Calculated properties

Compound  Space group  Case  Theory  Calculated band gap [eV]  experimental value
BiRuO₃  Pm-3m  -  BEEF-vdW  0.0  -
CO₂ (carbon dioxide)  R-3c  -  TASK  9.4  -
Ti4CoCu8Al3  P4/mmm  at 4 GPa  optB88-vdW  0.0  -
LiGaS₂ (lithium gallium disulfide)  Fdd2  -  hybrid DFT (HSE06)  4.2  LiGaS2 (Pna21): band gap = 4.15 eV
MgCd₂Hg₂Te₅  Imm2  +3% (001) biaxial strain  hybrid DFT (HSE06)  0.9  -
SOBr₂  P2₁/c  at p = 1 GPa  DD-PBE0  3.8  -
TaPd  P4/nmm  -1% [100] uniaxial strain  DFT (LDA)  0.0  -
PbSi₇C₃Ge₅  R3m  at p = 4 GPa  r2SCAN+SOC  0.0  -